PBEsol run on corundum (Al2O3), Se dopant on an O site, neutral finished: on-site force constant of Se along the softest direction = 12.0 eV/Å², on-site IFC of Se (intermediate axis) = 29.8 eV/Å², on-site spring constant k_max of selenium in the direction of greatest stiffness = 41.3 eV/Å²